Relaxed structures from a DFT study of P on C's site at the C core of the Lomer edge dislocation in SiC (F-43m)

They can include metastable forms and reference structures, such as a clean host or a free molecule. Learned potentials proposed many of the starting structures, and made any amorphous part.

The defect in the dipole's cell (C279PSi280, net moment 1 μB), relaxed in r2SCAN:
560
Lattice="15.3561 -15.482 -1.5404 15.3562 15.482 1.5401 0 0 12.3218" pbc="T T T"
Si 15.322 -13.816 0.001
C 16.97 -12.725 0.001
C 13.923 -12.647 0.001
Si 15.749 -9.394 0
Si 18.826 -9.447 0
Si 12.739 -9.313 0
Si 9.728 -9.201 0
C 20.427 -8.362 -0.001
C 14.277 -8.262 0
C 17.313 -8.307 0
C 8.186 -8.192 0
C 11.27 -8.205 0
Si 6.649 -5.16 0
Si 9.726 -5.159 0
Si 12.734 -5.069 0
Si 15.728 -4.989 0
Si 18.808 -4.959 -0.002
Si 21.932 -4.921 -0.016
Si 25.112 -4.903 0.002
C 8.187 -4.176 0
C 5.178 -4.057 0
C 11.196 -4.057 0
C 14.163 -3.906 0
C 17.209 -3.862 0
C 20.322 -3.801 -0.002
C 26.772 -3.826 -0.022
C 23.497 -3.73 -0.018
Si 7.04 -1.038 0
Si 9.339 -1.038 0
Si 4.182 -0.676 0
Si 12.2 -0.677 0
Si 1.135 -0.581 -0.001
Si 15.249 -0.583 -0.001
Si 18.349 -0.518 -0.002
Si 28.755 -0.513 -0.011
Si 21.539 -0.366 -0.008
C 15.073 -14.903 1.541
Si 14.08 -11.555 1.542
Si 17.125 -11.631 1.541
C 18.758 -10.564 1.541
C 15.667 -10.487 1.541
C 12.681 -10.369 1.541
Si 8.186 -7.179 1.54
Si 11.272 -7.182 1.54
Si 14.287 -7.193 1.54
Si 17.321 -7.195 1.541
Si 20.424 -7.216 1.541
Si 23.535 -7.219 1.54
C 6.639 -6.175 1.54
C 9.733 -6.174 1.54
C 12.777 -6.116 1.54
C 15.786 -6.083 1.54
C 18.861 -6.081 1.541
C 21.975 -6.052 1.54
Si 8.188 -3.173 1.54
Si 5.254 -3.015 1.54
Si 11.124 -3.014 1.54
Si 14.037 -2.82 1.54
Si 17.079 -2.759 1.54
Si 27.015 -2.799 1.54
Si 20.194 -2.678 1.541
Si 23.274 -2.669 1.54
C 6.773 -2.047 1.54
C 9.603 -2.047 1.54
C 3.935 -1.757 1.541
C 12.444 -1.758 1.54
C 15.46 -1.67 1.54
C 18.539 -1.614 1.54
C 28.568 -1.611 1.541
C 21.701 -1.498 1.54
P 25.242 -1.495 1.541
Si 6.237 1.435 1.541
Si 10.144 1.433 1.54
Si 3.052 1.599 1.541
Si 13.329 1.596 1.54
Si 16.416 1.661 1.54
Si 19.437 1.757 1.54
Si 27.662 1.782 1.541
Si 22.257 2.088 1.54
Si 24.837 2.106 1.54
C 8.185 2.406 1.54
C 4.779 2.653 1.541
C 11.597 2.654 1.539
C 14.764 2.756 1.539
C 17.817 2.827 1.54
C 20.703 3.046 1.54
C 26.392 3.058 1.54
C 23.541 3.33 1.54
Si 6.619 5.938 1.54
Si 9.751 5.937 1.54
Si 12.903 6.032 1.539
Si 15.984 6.079 1.539
Si 18.992 6.161 1.54
Si 21.998 6.28 1.54
C 8.185 7.104 1.539
C 11.298 7.123 1.539
C 14.419 7.171 1.539
C 17.454 7.216 1.54
C 20.458 7.277 1.54
Si 18.998 10.41 1.54
Si 12.93 10.499 1.524
Si 16.006 10.487 1.539
C 14.523 11.618 1.539
C 17.569 11.576 1.54
Si 15.322 -13.814 3.084
C 16.971 -12.724 3.081
C 13.928 -12.639 3.086
Si 15.749 -9.394 3.081
Si 18.826 -9.447 3.082
Si 12.74 -9.312 3.081
Si 9.728 -9.2 3.081
C 20.428 -8.361 3.082
C 14.278 -8.262 3.081
C 17.313 -8.306 3.081
C 8.185 -8.192 3.08
C 11.27 -8.204 3.08
Si 6.649 -5.159 3.08
Si 9.726 -5.159 3.08
Si 12.734 -5.069 3.08
Si 15.728 -4.989 3.081
Si 18.808 -4.958 3.083
Si 21.931 -4.921 3.096
Si 25.112 -4.903 3.078
C 8.187 -4.175 3.08
C 5.178 -4.057 3.081
C 11.196 -4.057 3.08
C 14.163 -3.906 3.08
C 17.21 -3.862 3.081
C 20.322 -3.801 3.083
C 26.773 -3.825 3.102
C 23.497 -3.73 3.098
Si 7.04 -1.038 3.081
Si 9.339 -1.038 3.081
Si 4.182 -0.676 3.081
Si 12.2 -0.677 3.08
Si 1.135 -0.581 3.083
Si 15.249 -0.583 3.081
Si 18.349 -0.518 3.082
Si 28.755 -0.512 3.092
Si 21.539 -0.367 3.088
C 5.898 0.377 3.081
C 10.48 0.376 3.08
C 2.801 0.516 3.082
C 13.578 0.515 3.08
C 16.665 0.575 3.08
C 19.762 0.67 3.08
C 27.362 0.704 3.106
C 22.732 1.069 3.086
C 24.366 1.121 3.103
Si 8.187 3.574 3.08
Si 4.907 3.759 3.081
Si 11.468 3.758 3.08
Si 14.608 3.847 3.08
Si 17.656 3.914 3.08
Si 20.607 4.1 3.081
Si 26.482 4.113 3.083
Si 23.539 4.298 3.082
C 6.594 4.779 3.081
C 9.777 4.778 3.08
C 12.971 4.918 3.08
C 16.068 4.989 3.08
C 19.053 5.107 3.08
C 22.009 5.274 3.08
C 25.073 5.274 3.081
Si 11.297 8.268 3.08
Si 14.412 8.278 3.08
Si 17.445 8.283 3.08
Si 20.457 8.297 3.08
C 9.739 9.436 3.08
C 12.869 9.396 3.08
C 15.945 9.396 3.08
C 18.952 9.365 3.081
Si 14.674 12.718 3.081
Si 17.702 12.66 3.081
C 16.282 13.815 3.081
Si 25.608 -0.218 3.272
C 15.07 -14.903 4.622
Si 14.082 -11.552 4.625
Si 17.126 -11.63 4.622
C 18.759 -10.564 4.622
C 15.668 -10.485 4.623
C 12.682 -10.365 4.623
Si 8.186 -7.178 4.62
Si 11.273 -7.181 4.62
Si 14.288 -7.192 4.621
Si 17.323 -7.194 4.622
Si 20.426 -7.216 4.626
Si 23.539 -7.217 4.623
C 6.638 -6.174 4.621
C 9.733 -6.174 4.621
C 12.778 -6.116 4.621
C 15.788 -6.082 4.621
C 18.863 -6.081 4.623
C 21.976 -6.056 4.63
Si 8.188 -3.173 4.621
Si 5.251 -3.015 4.621
Si 11.126 -3.014 4.621
Si 14.042 -2.82 4.621
Si 17.094 -2.758 4.621
Si 20.245 -2.67 4.623
Si 26.848 -2.667 4.631
Si 23.517 -2.537 4.627
C 6.772 -2.048 4.621
C 9.604 -2.048 4.621
C 3.93 -1.757 4.621
C 12.447 -1.758 4.62
C 15.466 -1.671 4.621
C 18.56 -1.614 4.621
C 28.535 -1.61 4.623
C 21.768 -1.483 4.622
Si 6.237 1.435 4.621
Si 10.144 1.433 4.621
Si 3.052 1.599 4.622
Si 13.328 1.596 4.62
Si 16.416 1.661 4.621
Si 19.435 1.758 4.622
Si 27.672 1.79 4.644
Si 22.251 2.09 4.626
Si 24.828 2.132 4.647
C 8.186 2.406 4.621
C 4.78 2.653 4.622
C 11.597 2.654 4.62
C 14.764 2.756 4.62
C 17.815 2.828 4.62
C 20.699 3.049 4.622
C 26.394 3.065 4.627
C 23.53 3.343 4.63
Si 6.62 5.938 4.622
Si 9.751 5.937 4.621
Si 12.903 6.032 4.621
Si 15.984 6.079 4.621
Si 18.992 6.162 4.621
Si 21.998 6.28 4.621
C 8.185 7.104 4.621
C 11.298 7.123 4.621
C 14.419 7.171 4.621
C 17.454 7.216 4.621
C 20.457 7.277 4.621
Si 18.998 10.41 4.621
Si 12.93 10.499 4.637
Si 16.006 10.487 4.622
C 14.523 11.618 4.622
C 17.569 11.576 4.621
C 25.334 -1.469 4.663
Si 15.319 -13.815 6.161
C 16.97 -12.725 6.162
C 13.922 -12.644 6.162
Si 15.751 -9.392 6.162
Si 18.827 -9.447 6.163
Si 12.741 -9.309 6.161
Si 9.728 -9.196 6.161
C 20.429 -8.362 6.164
C 14.28 -8.26 6.161
C 17.315 -8.305 6.162
C 8.184 -8.189 6.161
C 11.271 -8.201 6.161
Si 6.648 -5.159 6.161
Si 9.726 -5.159 6.161
Si 12.736 -5.069 6.161
Si 15.733 -4.988 6.161
Si 18.819 -4.953 6.162
Si 21.96 -4.891 6.163
Si 25.118 -4.887 6.161
C 8.187 -4.176 6.161
C 5.177 -4.057 6.161
C 11.197 -4.057 6.161
C 14.166 -3.906 6.161
C 17.217 -3.861 6.161
C 20.339 -3.795 6.162
C 26.75 -3.795 6.162
C 23.542 -3.696 6.161
Si 7.039 -1.039 6.161
Si 9.339 -1.038 6.161
Si 4.179 -0.676 6.162
Si 12.201 -0.677 6.161
Si 1.129 -0.581 6.162
Si 15.252 -0.584 6.161
Si 18.355 -0.518 6.162
Si 28.74 -0.511 6.165
Si 21.548 -0.365 6.164
Si 25.542 -0.358 6.192
C 5.897 0.377 6.161
C 10.48 0.376 6.161
C 2.799 0.515 6.162
C 13.579 0.514 6.16
C 16.667 0.575 6.161
C 19.762 0.672 6.161
C 27.336 0.684 6.167
C 22.727 1.071 6.163
C 24.366 1.079 6.165
Si 8.187 3.574 6.161
Si 4.908 3.759 6.162
Si 11.468 3.758 6.16
Si 14.608 3.847 6.161
Si 17.656 3.915 6.161
Si 20.605 4.102 6.162
Si 26.482 4.118 6.167
Si 23.536 4.305 6.168
C 6.595 4.779 6.162
C 9.778 4.778 6.161
C 12.971 4.918 6.161
C 16.067 4.99 6.161
C 19.051 5.108 6.161
C 22.005 5.279 6.164
C 25.072 5.279 6.163
Si 11.296 8.269 6.163
Si 14.412 8.277 6.165
Si 17.445 8.283 6.162
Si 20.456 8.298 6.161
C 9.74 9.441 6.162
C 12.871 9.39 6.17
C 15.944 9.396 6.162
C 18.951 9.366 6.161
Si 14.643 12.721 6.164
Si 17.693 12.661 6.162
C 16.269 13.813 6.161
C 15.07 -14.903 7.701
Si 14.082 -11.552 7.698
Si 17.126 -11.631 7.701
C 18.759 -10.565 7.702
C 15.668 -10.485 7.701
C 12.682 -10.365 7.7
Si 8.186 -7.178 7.702
Si 11.273 -7.181 7.702
Si 14.289 -7.191 7.702
Si 17.326 -7.192 7.702
Si 20.432 -7.208 7.702
Si 23.542 -7.212 7.701
C 6.638 -6.174 7.702
C 9.734 -6.174 7.702
C 12.779 -6.116 7.702
C 15.79 -6.081 7.702
C 18.867 -6.078 7.702
C 21.987 -6.042 7.701
Si 8.188 -3.173 7.701
Si 5.25 -3.015 7.702
Si 11.126 -3.014 7.701
Si 14.043 -2.82 7.701
Si 17.097 -2.758 7.701
Si 20.253 -2.667 7.702
Si 26.834 -2.668 7.701
Si 23.536 -2.537 7.701
C 6.771 -2.048 7.701
C 9.604 -2.048 7.701
C 3.929 -1.758 7.702
C 12.448 -1.758 7.701
C 15.468 -1.671 7.701
C 18.563 -1.614 7.701
C 28.529 -1.61 7.701
C 21.774 -1.481 7.701
C 25.316 -1.48 7.701
Si 6.237 1.435 7.701
Si 10.144 1.433 7.701
Si 3.05 1.598 7.702
Si 13.329 1.596 7.7
Si 16.417 1.66 7.701
Si 19.436 1.758 7.701
Si 27.657 1.772 7.702
Si 22.253 2.09 7.701
Si 24.833 2.102 7.701
C 8.186 2.406 7.701
C 4.779 2.653 7.702
C 11.597 2.653 7.7
C 14.764 2.755 7.7
C 17.816 2.828 7.7
C 20.7 3.049 7.701
C 26.389 3.058 7.701
C 23.54 3.331 7.701
Si 6.621 5.939 7.702
Si 9.752 5.937 7.702
Si 12.902 6.033 7.701
Si 15.984 6.079 7.702
Si 18.991 6.163 7.702
Si 21.995 6.285 7.701
C 8.187 7.104 7.702
C 11.298 7.123 7.702
C 14.419 7.17 7.703
C 17.453 7.216 7.702
C 20.455 7.281 7.702
Si 18.995 10.411 7.702
Si 12.912 10.525 7.704
Si 16 10.49 7.702
C 14.516 11.62 7.702
C 17.565 11.576 7.702
Si 15.322 -13.815 9.239
C 16.971 -12.725 9.242
C 13.928 -12.64 9.237
Si 15.75 -9.394 9.241
Si 18.827 -9.447 9.24
Si 12.74 -9.312 9.241
Si 9.728 -9.2 9.241
C 20.429 -8.362 9.239
C 14.278 -8.262 9.241
C 17.314 -8.306 9.241
C 8.185 -8.192 9.242
C 11.271 -8.204 9.242
Si 6.648 -5.159 9.242
Si 9.726 -5.158 9.242
Si 12.736 -5.069 9.242
Si 15.733 -4.988 9.242
Si 18.819 -4.953 9.241
Si 21.96 -4.891 9.239
Si 25.118 -4.887 9.241
C 8.187 -4.175 9.242
C 5.177 -4.057 9.242
C 11.197 -4.057 9.242
C 14.166 -3.906 9.242
C 17.217 -3.861 9.242
C 20.339 -3.795 9.241
C 26.749 -3.795 9.24
C 23.542 -3.696 9.242
Si 7.039 -1.038 9.241
Si 9.339 -1.038 9.241
Si 4.179 -0.676 9.242
Si 12.201 -0.677 9.241
Si 1.129 -0.582 9.241
Si 15.252 -0.584 9.241
Si 18.355 -0.518 9.241
Si 28.739 -0.511 9.238
Si 21.548 -0.365 9.239
Si 25.542 -0.358 9.211
C 5.897 0.377 9.242
C 10.48 0.376 9.241
C 2.799 0.515 9.242
C 13.579 0.514 9.241
C 16.667 0.575 9.241
C 19.762 0.672 9.241
C 27.336 0.684 9.237
C 22.727 1.071 9.24
C 24.366 1.079 9.238
Si 8.187 3.574 9.241
Si 4.908 3.759 9.242
Si 11.468 3.758 9.241
Si 14.608 3.847 9.241
Si 17.656 3.914 9.241
Si 20.605 4.102 9.241
Si 26.482 4.117 9.236
Si 23.536 4.305 9.235
C 6.595 4.778 9.242
C 9.777 4.777 9.241
C 12.971 4.917 9.241
C 16.068 4.988 9.241
C 19.051 5.108 9.241
C 22.005 5.279 9.239
C 25.072 5.278 9.24
Si 11.295 8.274 9.241
Si 14.407 8.283 9.241
Si 17.443 8.284 9.242
Si 20.455 8.299 9.242
C 9.742 9.443 9.241
C 12.864 9.402 9.241
C 15.942 9.398 9.242
C 18.95 9.366 9.242
Si 14.637 12.723 9.242
Si 17.691 12.661 9.242
C 16.266 13.813 9.242
C 25.334 -1.47 10.74
C 15.073 -14.903 10.782
Si 14.08 -11.555 10.78
Si 17.125 -11.631 10.782
C 18.758 -10.564 10.782
C 15.667 -10.487 10.782
C 12.681 -10.369 10.781
Si 8.186 -7.179 10.782
Si 11.272 -7.182 10.782
Si 14.287 -7.193 10.782
Si 17.322 -7.194 10.781
Si 20.425 -7.216 10.777
Si 23.538 -7.217 10.779
C 6.639 -6.174 10.782
C 9.733 -6.174 10.782
C 12.777 -6.116 10.782
C 15.787 -6.082 10.781
C 18.863 -6.081 10.78
C 21.976 -6.056 10.772
Si 8.188 -3.173 10.782
Si 5.251 -3.015 10.782
Si 11.126 -3.014 10.782
Si 14.042 -2.82 10.782
Si 17.094 -2.758 10.781
Si 20.245 -2.67 10.78
Si 26.847 -2.667 10.771
Si 23.517 -2.537 10.775
C 6.772 -2.048 10.782
C 9.604 -2.048 10.782
C 3.93 -1.757 10.782
C 12.447 -1.758 10.781
C 15.466 -1.671 10.781
C 18.56 -1.614 10.782
C 28.535 -1.61 10.78
C 21.768 -1.483 10.78
Si 6.237 1.435 10.782
Si 10.144 1.433 10.781
Si 3.052 1.599 10.782
Si 13.328 1.596 10.781
Si 16.416 1.66 10.781
Si 19.435 1.758 10.78
Si 27.672 1.79 10.759
Si 22.251 2.09 10.777
Si 24.828 2.132 10.755
C 8.186 2.406 10.781
C 4.78 2.653 10.782
C 11.597 2.653 10.781
C 14.764 2.755 10.781
C 17.815 2.828 10.781
C 20.699 3.049 10.781
C 26.394 3.065 10.775
C 23.53 3.343 10.773
Si 6.621 5.938 10.781
Si 9.752 5.937 10.781
Si 12.903 6.033 10.78
Si 15.984 6.079 10.78
Si 18.992 6.162 10.782
Si 21.998 6.28 10.782
C 8.187 7.104 10.78
C 11.298 7.123 10.78
C 14.419 7.17 10.779
C 17.454 7.216 10.781
C 20.457 7.277 10.782
Si 18.995 10.411 10.782
Si 12.912 10.525 10.779
Si 16 10.49 10.781
C 14.516 11.62 10.781
C 17.565 11.577 10.782
Si 25.607 -0.218 12.131
C 5.898 0.377 12.322
C 10.48 0.376 12.321
C 2.801 0.516 12.322
C 13.578 0.514 12.321
C 16.665 0.575 12.321
C 19.762 0.67 12.321
C 27.362 0.704 12.298
C 22.731 1.069 12.317
C 24.366 1.121 12.299
Si 8.187 3.574 12.322
Si 4.908 3.759 12.322
Si 11.468 3.758 12.321
Si 14.608 3.847 12.321
Si 17.656 3.914 12.321
Si 20.607 4.1 12.322
Si 26.482 4.113 12.319
Si 23.539 4.298 12.321
C 6.595 4.778 12.322
C 9.777 4.778 12.321
C 12.971 4.918 12.321
C 16.068 4.989 12.321
C 19.053 5.106 12.322
C 22.009 5.274 12.322
C 25.073 5.274 12.321
Si 11.295 8.269 12.319
Si 14.412 8.277 12.317
Si 17.445 8.283 12.321
Si 20.457 8.298 12.322
C 9.739 9.441 12.321
C 12.871 9.39 12.312
C 15.944 9.396 12.321
C 18.952 9.365 12.322
Si 14.643 12.721 12.32
Si 17.693 12.661 12.322
C 16.269 13.813 12.322
